With HSE, we obtain for PdPtSb4 (P21/c, monoclinic) a theoretical bandgap energy of 0.00 eV. Calculations on CaAuF4 (I4/mcm, tetragonal) with r²SCAN yield a theoretical bandgap energy of 1.51 eV. Calculations on C22H40N4 (P-1, triclinic) with HSE yield a theoretical bandgap energy of 2.72 eV. With HSE, we obtain for Tl2HgSnTe4 (I-42m, tetragonal) a theoretical bandgap energy of 0.46 eV. With HSE, we obtain for Ba3Al(BO3)3 (R-3, rhombohedral) a theoretical bandgap energy of 6.34 eV. Calculations on C20H17ClN2O4 (P1, triclinic) with HSE yield a theoretical bandgap energy of 4.12 eV. With r²SCAN+rVV10, we obtain for KErMgCl6 (P-31c, trigonal) (remark: 4f levels left out) a theoretical bandgap energy of 6.01 eV. With HSE, we obtain for CuCo2FeCr8S16 (R3m, rhombohedral) a theoretical bandgap energy of 1.07 eV. Measurements on Cd4SiS6 (Cc) find a band gap of 2.75 eV (monoclinic). Calculations on Cd4SiS6 (Cc, monoclinic) with HSE yield a theoretical bandgap energy of 2.55 eV. Calculations on BaSr4Au2O8 (I4/mmm, tetragonal) with GW (G0W0@r²SCAN) yield a theoretical bandgap energy of 3.35 eV. With HSE, we obtain for Cs2CaNb2O7 (I4/mmm, tetragonal) a theoretical bandgap energy of 2.89 eV. Calculations on Li2AgPaSe4 (P2/m, monoclinic) with HSE yield a theoretical bandgap energy of 1.12 eV. With HSE, we obtain for C4H14F5N2Sc (Ibam, orthorhombic) a theoretical bandgap energy of 8.82 eV. Calculations on KMn2InCl8 (C2/m, monoclinic) with HSE yield a theoretical bandgap energy of 3.80 eV. With HSE, we obtain for BaBr2·H2O (Pnma, orthorhombic) a theoretical bandgap energy of 5.66 eV. With r²SCAN, we obtain for LiCr2N3 (Cmcm) a theoretical bandgap energy of 0.00 eV.